Simulation summary

Calculations on RuCpEt(CO)2 adsorbed on Si(100)-(2×1), with one H on each dimer atom (molecular adsorption, coverage 0.85 nm⁻²) with r2SCAN+rVV10 yield a distortion energy of the surface on adsorption of 0.01 eV, a ΔE_def of the adsorbate of 0.01 eV, an E_int between the deformed adsorbate and surface of -0.52 eV and an Ec^nl contribution to E_ads of -0.42 eV.
Calculations on Sn(NMe2)4 adsorbed on Ge(100)-(2×1), with one Cl on each dimer atom (coverage 0.78 per nm², intact) with r2SCAN+rVV10 (remark: the gap nearly closes, so it's sensitive to the cell and method; at best metastable, as a reacted form is lower in r2SCAN+rVV10) yield a distortion energy of the surface on adsorption of 0.01 eV, a ΔE_def of the adsorbate of 0.02 eV, an E_int between the deformed adsorbate and surface of -0.63 eV and an Ec^nl contribution to E_ads of -0.42 eV.